Calculated properties

thermal atomic layer deposition of iridium on the Ir(111) surface from Ir(MeCp)(chd) followed by HI and then H2, doses: 10 Pa for 2 s then 100 Pa for 10 s then 100 Pa for 10 s, with 5 s purges, chd: 1,3-cyclohexadiene by a mean-field microkinetic model on optB88-vdW//rev-vdW-DF2 (worse than guessing on published processes) (remark: this model missed its lab check; the model has no sink for the precursor's carbon, so any that stays limits growth; no growth of Ir, with solid C favoured; that may be false, as this functional puts deposition too far uphill; not yet steady) -> net areal density of Ir atoms added per cycle at 100 °C 0.00 atoms/nm²